(100)-oriented ThSb$_2$ surface in P4/nmm, no. 129, film thickness 4.4 Å by r2SCAN meta-GGA → DOS near E$_F$ (about ±0.2 eV) 0.424 states/eV per atom
(110)-oriented CoCuAl$_2$ surface in P4/mmm, no. 123, film thickness 6.1 Å by DFT (PBEsol) → DOS near E$_F$ (about ±0.2 eV) 0.565 states/eV per atom, electron spin polarization in an energy window around E$_F$ -9.49 %, largest single-site spin moment (m$_{max}$) 0.191 Bohr magnetons
(100)-oriented Co$_2$ZrSi$_2$ surface in I4/mmm, no. 139, film thickness 9.3 Å by DFT (PBE) → DOS near E$_F$ (about ±0.2 eV) 0.929 states/eV per atom
NiAl in R-3m, (11-20) surface, 4.1 Å film by DFT-LDA → DOS near E$_F$ (about ±0.2 eV) 0.900 states/eV per atom
(100)-oriented TiVO$_4$ surface in P$\bar{4}$2$_1$m, no. 113, film thickness 4.6 Å by r2SCAN meta-GGA → DOS near E$_F$ (about ±0.2 eV) 0.249 states/eV per atom, electron spin polarization in an energy window around E$_F$ 100 %, largest single-site spin moment (m$_{max}$) 0.943 Bohr magnetons
(111)-oriented L12 Fe$_3$Pd surface, film thickness 8.6 Å by DFT (PBE) → DOS near E$_F$ (about ±0.2 eV) 1.235 states/eV per atom, electron spin polarization in an energy window around E$_F$ -74.78 %
(110)-oriented alpha-MoSi$_2$ surface, film thickness 11.4 Å by DFT-LDA → DOS near E$_F$ (about ±0.2 eV) 0.396 states/eV per atom
MnCoAl2 in P4/mmm, (110) surface, 7.9 Å film by DFT (PBEsol) → DOS near E$_F$ (about ±0.2 eV) 0.814 states/eV per atom, electron spin polarization in an energy window around E$_F$ -7.88 %, largest single-site spin moment (m$_{max}$) 2.761 Bohr magnetons
In, (111)-cut slab, thickness ~9 Å, Ag replacing the outermost In atoms by DFT (PBE) → DOS near E$_F$ (about ±0.2 eV) 0.360 states/eV per atom
Ti$_2$GaSi, (010)-cut slab, slab thickness of about 10 Å, indexed in the ordered cell, Ga atoms nearest the surface replaced with Cd by DFT (PBEsol) → DOS near E$_F$ (about ±0.2 eV) 0.923 states/eV per atom, electron spin polarization in an energy window around E$_F$ -3.54 %, largest single-site spin moment (m$_{max}$) 0.626 Bohr magnetons
SrPdCdGa$_2$ in P4/nmm, no. 129 by PBE+rVV10L (remark: doubtful) → DOS near E$_F$ (about ±0.2 eV) 0.494 states/eV per atom
LaTh$_3$Zn$_2$ in Fmm2, no. 42 by DFT (PBEsol) → DOS near E$_F$ (about ±0.2 eV) 1.155 states/eV per atom
(100)-oriented Fe$_4$Ni surface in C2/m, no. 12, film thickness 11.5 Å by DFT (PBEsol) → DOS near E$_F$ (about ±0.2 eV) 1.126 states/eV per atom, electron spin polarization in an energy window around E$_F$ -41.15 %, largest single-site spin moment (m$_{max}$) 2.736 Bohr magnetons
InGaAsSb in R3m by PBEsol+D3 → DOS near E$_F$ (about ±0.2 eV) 0.115 states/eV per atom
(010)-oriented VW$_3$ surface in Cmmm, no. 65, film thickness 11.1 Å by r²SCAN+SOC → DOS near E$_F$ (about ±0.2 eV) 0.699 states/eV per atom
(100)-oriented ordered RuP$_{0.5}$Sb$_{0.5}$ surface in Pmn2$_1$, no. 31, film thickness 6.3 Å by DFT (PBE) → DOS near E$_F$ (about ±0.2 eV) 0.592 states/eV per atom
(0001)-oriented BaSn$_3$ surface in P6$_3$/mmc, no. 194, film thickness 10.8 Å by r2SCAN meta-GGA (remark: doubtful) → DOS near E$_F$ (about ±0.2 eV) 0.285 states/eV per atom
CsCl-type RhIn in Pm-3m, (110) surface, 9.0 Å film by DFT (PBEsol) → DOS near E$_F$ (about ±0.2 eV) 0.503 states/eV per atom
(010)-oriented CoFe surface in Cmmm, no. 65, film thickness 16.0 Å by DFT (PBEsol) → DOS near E$_F$ (about ±0.2 eV) 0.945 states/eV per atom, electron spin polarization in an energy window around E$_F$ -59.63 %, largest single-site spin moment (m$_{max}$) 2.787 Bohr magnetons
(100)-oriented Ag$_2$CuAl surface in I$\bar{4}$m2, no. 119, film thickness 3.8 Å by DFT (PBE) → DOS near E$_F$ (about ±0.2 eV) 0.424 states/eV per atom
NiCuAl2 in P4/mmm, (110) surface, 10.4 Å film by revPBE → DOS near E$_F$ (about ±0.2 eV) 0.358 states/eV per atom
(110)-oriented CoTi surface in Pm$\bar{3}$m, no. 221, film thickness 8.3 Å by DFT (PBEsol) (remark: doubtful) → DOS near E$_F$ (about ±0.2 eV) 0.847 states/eV per atom
hcp Ru in P63/mmc, (10-10) surface, 11.6 Å film by DFT-LDA → DOS near E$_F$ (about ±0.2 eV) 1.123 states/eV per atom
(11$\bar{2}$0)-oriented CuGaTe$_2$ surface in R$\bar{3}$m, no. 166, film thickness 8.1 Å by RPBE → DOS near E$_F$ (about ±0.2 eV) 0.452 states/eV per atom
MnCoAlSi in F$\bar{4}$3m, no. 216 by DFT (PBEsol) (remark: doubtful) → DOS near E$_F$ (about ±0.2 eV) 0.725 states/eV per atom
(10$\bar{1}$1)-oriented Ni$_3$Au$_2$ surface in R$\bar{3}$m, no. 166, film thickness 7.0 Å by DFT (PBEsol) → DOS near E$_F$ (about ±0.2 eV) 1.391 states/eV per atom, electron spin polarization in an energy window around E$_F$ -69.57 %, largest single-site spin moment (m$_{max}$) 0.789 Bohr magnetons
Cu$_5$Al in C2/m, no. 12 by DFT (PBE) → DOS near E$_F$ (about ±0.2 eV) 0.292 states/eV per atom
(11$\bar{2}$0)-oriented FePt surface in R$\bar{3}$m, no. 166, film thickness 5.4 Å by DFT (PBEsol) → DOS near E$_F$ (about ±0.2 eV) 0.963 states/eV per atom, electron spin polarization in an energy window around E$_F$ -61.73 %, largest single-site spin moment (m$_{max}$) 3.033 Bohr magnetons
W3Mo2 in C2/m by DFT (PBE) → DOS near E$_F$ (about ±0.2 eV) 0.515 states/eV per atom
(10$\bar{1}$0)-oriented MoP surface in P6$_3$/mmc, no. 194, film thickness 11.1 Å by DFT (PBEsol) → DOS near E$_F$ (about ±0.2 eV) 0.528 states/eV per atom
(10$\bar{1}$0)-oriented AgZn$_2$ surface in P6$_3$/mmc, no. 194, film thickness 8.8 Å by r2SCAN meta-GGA → DOS near E$_F$ (about ±0.2 eV) 0.361 states/eV per atom
(001)-oriented orthorhombic PtSi surface, film thickness 9.0 Å by DFT (PBE) → DOS near E$_F$ (about ±0.2 eV) 0.395 states/eV per atom